Computed values

Within scalar-relativistic r²SCAN, a free pair of neutral helium and arsenic atoms (lowest of the calculated electronic states) is found to have a HOMO energy at 2.2 Å of -5.64 eV, a HOMO energy at 2.4 Å of -5.90 eV, a HOMO energy at 2.6 Å of -6.06 eV, a HOMO energy at 2.8 Å of -6.16 eV and a HOMO energy at 3 Å of -6.22 eV.
Within scalar-relativistic r²SCAN, a free pair of neutral helium and neon atoms (lowest of the calculated electronic states) is found to have a HOMO energy at 0.05 Å of -4.65 eV, a HOMO energy at 0.07 Å of -4.58 eV, a HOMO energy at 0.1 Å of -4.49 eV, a HOMO energy at 0.125 Å of -4.43 eV, a HOMO energy at 0.15 Å of -4.37 eV and a HOMO energy at 0.2 Å of -4.31 eV.